First-principles data

DFT-PBEsol predicts that rhenium atoms randomly occupying ruthenium lattice sites in Ru [P63/mmc, hexagonal] (6.2 defects per 100 lattice sites) has a typical Re–Re nearest-neighbor distance of 3.59 Å, a typical nearest-neighbor distance from Re to Ru of 2.63 Å and a typical Ru–Ru nearest-neighbor distance of 2.62 Å.